Computed values

formula; symmetry; method; Eb^BSE (lowest singlet exciton) [eV]; singlet–triplet exchange splitting of the lowest exciton [meV]
N2O4Cl2F4; P1, no. 1; the Bethe-Salpeter equation (on r2SCAN's bands); 3.049; 982.4